Computed values

| Compound | Space group | Theory | Remark | Alloy formation enthalpy from the P42/mmc parent compounds CaNiC and SrNiC [meV/atom] |
|---|---|---|---|---|
| SrCaNi2C2 | Fmmm | revTPSS | doubtful: it includes the strain energy of another functional's geometry | 10.40 |